| formula | space group | case | functional | remark | energy of formation [eV] |
|---|---|---|---|---|---|
| In7AlSb8 | No. 38 | neutral Al_i center, pure-element reservoirs, 32-atom supercell | PET-OMat-S (machine-learned potential) | - | 1.49 |
| Ba2Au4ZnGe3 | No. 115 | neutral Vac_Au center (site 1 of 3), pure-element reservoirs, 30-atom supercell | BEEF-vdW | doubtful: it includes the strain energy of another functional's geometry | 0.74 |